When 2H-SiGe(10-10) surface (slab thickness 10.3 Å, H-passivated) is calculated with r2SCAN (remark: doubtful: it includes the strain energy of another functional's geometry), the excess energy per unit surface area vs. the bulk and free H2 molecules is 0.225 J/m^2.
We ran LDA on lonsdaleite germanium(10-10) surface (slab thickness 10.4 Å, H-passivated) and found that its excess energy per unit surface area vs. the bulk and free H2 molecules is 0.173 J/m^2.
When the (100) surface of Ge5Si (space group Imm2) (8.0 Å film, hydrogen-capped) is calculated with LAK (remark: doubtful: it includes the strain energy of another functional's geometry), the excess energy per unit surface area vs. the bulk and free H2 molecules is 0.228 J/m^2.
We ran LDA on 3C-carborundum(110) surface (slab thickness 9.3 Å, H-passivated) (remark: doubtful: it includes the strain energy of another functional's geometry) and found that its excess energy per unit surface area vs. the bulk and free H2 molecules is -0.228 J/m^2.
When SnSi2Ge3(010) surface (space group Imm2) (slab thickness 6.1 Å, H-passivated) is calculated with PBEsol, the excess energy per unit surface area vs. the bulk and free H2 molecules is 0.266 J/m^2.
When the (100) surface plane of tin germanide Sn2Ge3 (space group C2/m) (slab thickness 12.5 Å, H-passivated) is calculated with PBE, the excess energy per unit surface area vs. the bulk and free H2 molecules is 0.440 J/m^2.
We ran PW91 on GeSi3(11-20) surface (space group R3m) (slab thickness 7.8 Å, H-passivated) (remark: doubtful: it includes the strain energy of another functional's geometry) and found that its excess energy per unit surface area vs. the bulk and free H2 molecules is 0.162 J/m^2.
We ran r2SCAN on carbon(111) surface (space group Fd-3m) (slab thickness 16.4 Å, H-passivated) and found that its excess energy per unit surface area vs. the bulk and free H2 molecules is -0.954 J/m^2.
When the (010) surface plane of tin silicide SnSi7 (space group Cmm2) (slab thickness 14.3 Å, H-passivated) is calculated with PET-MAD-S 1.6 (machine-learned potential), the excess energy per unit surface area vs. the bulk and free H2 molecules is 0.455 J/m^2.
We ran PBE on the (11-20) surface plane of tin silicide SnSi5 (space group P3m1) (slab thickness 4.0 Å, H-passivated) and found that its excess energy per unit surface area vs. the bulk and free H2 molecules is 0.105 J/m^2.
When the (11-20) surface plane of tin germanide SnGe3 (space group R3m) (slab thickness 4.2 Å, H-passivated) is calculated with PBEsol, the excess energy per unit surface area vs. the bulk and free H2 molecules is 0.350 J/m^2.
We ran PBE on elemental silicon(111) surface (slab thickness 12.6 Å, H-passivated) and found that its excess energy per unit surface area vs. the bulk and free H2 molecules is 0.117 J/m^2.
We ran PBE on SiSn(001) surface (space group Pmma) (slab thickness 12.1 Å, H-passivated) (remark: doubtful: it includes the strain energy of another functional's geometry) and found that its excess energy per unit surface area vs. the bulk and free H2 molecules is 0.706 J/m^2.
When the (11-20) surface of SnSiGe2 (space group P3m1) (4.1 Å film, hydrogen-capped) is calculated with LDA, the excess energy per unit surface area vs. the bulk and free H2 molecules is 0.246 J/m^2.
We ran PBEsol on the (001) surface of SnGeSi (space group C2/m) (16.0 Å film, hydrogen-capped) and found that its excess energy per unit surface area vs. the bulk and free H2 molecules is 0.574 J/m^2.
When Ge2Si(100) surface (space group I-4m2) (slab thickness 6.0 Å, H-passivated) is calculated with PET-MAD-S 1.6 (machine-learned potential), the excess energy per unit surface area vs. the bulk and free H2 molecules is 0.359 J/m^2.
When GeSi5(11-20) surface (space group P3m1) (slab thickness 7.8 Å, H-passivated) is calculated with AM05 (remark: doubtful: it includes the strain energy of another functional's geometry), the excess energy per unit surface area vs. the bulk and free H2 molecules is 0.173 J/m^2.
When the (100) surface plane of tin silicide SnSi3 (space group P2/m) (slab thickness 22.8 Å, H-passivated) is calculated with SevenNet-l3i5 (machine-learned potential), the excess energy per unit surface area vs. the bulk and free H2 molecules is 0.194 J/m^2.
We ran PBE+D3 on the (10-10) surface plane of tin germanide SnGe (space group P6_3mc) (slab thickness 11.2 Å, H-passivated) and found that its excess energy per unit surface area vs. the bulk and free H2 molecules is 0.473 J/m^2.
When lonsdaleite-type elemental tin(10-10) surface (slab thickness 11.9 Å, H-passivated) is calculated with PET-OMat-S (machine-learned potential), the excess energy per unit surface area vs. the bulk and free H2 molecules is 0.366 J/m^2.
We ran r²SCAN+rVV10 on the (11-20) surface of GeSi2 (space group P3m1) (3.9 Å film, hydrogen-capped) and found that its excess energy per unit surface area vs. the bulk and free H2 molecules is 0.279 J/m^2.
We ran r2SCAN on the (100) surface plane of tin germanide SnGe4 (space group C2/m) (slab thickness 12.1 Å, H-passivated) (remark: doubtful: it includes the strain energy of another functional's geometry) and found that its excess energy per unit surface area vs. the bulk and free H2 molecules is 0.373 J/m^2.